Computed values

compound & space group & system & method & result \\
\hline
WMoSe4 & C2/m & sheet, 3 layers & HSE06@PBE & ionization energy 5.05 eV \\
monoclinic ordered Ba$_{0.5}$Sr$_{0.5}$Al$_4$ & C2/m, no. 12 & $\mathrm{In_{Al}}$ (site 3 of 3), 1 in 24 & GGA-PBE & calculated gap between filled and empty levels 0.000 eV \\